{"formula": "tetragonal Ga₃P₂As", "sg": "P-4m2", "case": "+0.75% uniaxial strain parallel to [100]", "xc": "PBEsol", "cell parameter along the c axis [Å]": 16.46, "D_calc [g/cm3]": 4.562, "mean nearest-neighbour (NN) spacing [Å]": 2.382, "smallest first-neighbour distance of gallium [Å]": 2.366, "d_max from Ga to its first coordination shell [Å]": 2.433, "⟨ε⊥⟩ [%]": -0.169}